Simulation summary

Task: estimate the ωB97M-V//ωB97X-D3(BJ) result for the gas-phase dissociation MoMeF5⁺ (rearranged) → MoMeF4 + F⁺ (remark: not checked against measurements).
Answer: dissociation energy at 0 K 12.18 eV

Task: estimate the ωB97M-V//ωB97X-D3(BJ) result for the SiH$_3$⁻ + Ti(SiH$_3$)$_3$ fragmentation channel of gas-phase Ti(SiH$_3$)$_4$⁻ (remark: not checked against measurements; unsure, as CCSD(T) disagrees).
Answer: dissociation energy at 0 K 3.29 eV